{"formula": "α-AlF3(01-12) with one added AlF3 unit", "case": "reaction Al* + 3 F* + 2 C2H6(g) → AlF(C2H5)2(g) + 2 HF(g) at the added Al atom (originally bonded to 5 F), 1.92 nm² cell", "xc": "rev-vdW-DF2//r²SCAN+rVV10", "remark": "r2SCAN+rVV10 missed its lab check on which materials etch", "overall energy of reaction per atom etched [eV]": 6.66}